Computed values

HSE06 on r²SCAN geometries predicts that SiO$_{2}$ (P3$_{1}$21) (α-quartz structure, in biaxial tension in (0001), equal strains in the plane, free along its normal) (remark: not checked against measurements; in r2SCAN an instability sets in before the peak) has an ideal biaxial tensile strength (estimated at the r2SCAN strain of maximum stress) of 58.6 GPa.